DFT results

[DFT (PBEsol)] Mg diffusion along the Cu(111)/O-terminated α-quartz SiO2(0001) coincidence interface, 4:1 heterointerface supercell, azimuthal angle 0°, misfit strain of 2.8% and 2.8% accommodated in SiO2 (remark: the same calculation in r2SCAN missed its lab check; an idealized interface): vacancy-mediated migration barrier of substitutional Mg on Cu sites along [-101], as an Mg–vacancy pair = 2.81 eV, vacancy-mediated migration barrier of substitutional Mg on Cu sites along [1-21], as an Mg–vacancy pair = 2.81 eV, Mg interstitial(cy) migration barrier along [-101] = 1.23 eV